Simulation summary

TM predicts that iridium-site ruthenium in Sc₂Ir (Fd3̄m) (site fraction 1/8) has a density of states N(E) averaged over approximately EF ± 0.4 eV of 0.815 states/eV per atom.